DFT results

Q: What does r²SCAN ΔSCF on r²SCAN+rVV10 geometries give for a surface Ti atom (bonded to 8 Si, and to Br of the adsorbate; level with the adsorbate-free surface's top heavy atom) beside intact adsorbed HBr on clean (001)-oriented C54 TiSi2 surface (surface coverage 0.64 nm⁻²) (remark: its lab check passed, but had no case like this; the thin slab distorts; the surface is metastable, as it has a lower form; its calibration, in a metal, may not carry over; at best metastable, as a reacted form is lower)?
A: The core-level Ti 2p3/2 binding energy (from the Fermi level, calibrated to one measured line) is 453.86 eV.

Q: What does r²SCAN (VASP) give for interstitial Fe at the extrinsic stacking fault on (111) in Ge (space group Fd-3m) (charge 0)?
A: The magnetic moment of Fe (on the lowest site in or beside the fault) is 1.96 μB and the magnetic moment of Fe (far from the fault) is 2.24 μB.